{"compound": "fluorinated monoclinic ZrO2(001), with 7.5 bridging F per nm²", "system": "recoil ejection of Zr from the surface, kick along the outward normal to the Zr atom, which has 4 Zr-O and 2 Zr-F bonds to the surface and lies 1.14 Å below the highest atom, 1.07 nm² cell at 0 K", "method": "DFT-r2SCAN", "mean length of its Zr-O bonds to the surface before the kick [angstrom]": 2.07, "mean length of its Zr-F bonds to the surface before the kick [angstrom]": 2.12, "Bader charge on the kicked Zr atom before the kick [e]": 2.66, "mean Bader charge on the bonded F neighbors before the kick [e]": -0.76, "mean Bader charge on the bonded O neighbors before the kick [e]": -1.29}